First-principles data

| Crystal | System | Theory | Remark | Result |
|---|---|---|---|---|
| gaseous SiCpMe | name: (cyclopentadienyl)(methyl)silicon | PBE0-D3(BJ)//ωB97X-D3(BJ) | not checked against measurements | vertical IE 7.80 eV; AIE 6.96 eV; EA (adiabatic, to the rearranged anion) 0.36 eV; vertical detachment energy of the rearranged anion 1.01 eV |
| gaseous AsHPh | name: hydrido(phenyl)arsenic | CCSD(T)//ωB97X-D3(BJ) | not checked against measurements | vertical IE 7.68 eV; AIE 7.62 eV; vertical electron affinity EA_v 1.38 eV; adiabatic EA 1.45 eV; anion vertical detachment energy 1.43 eV |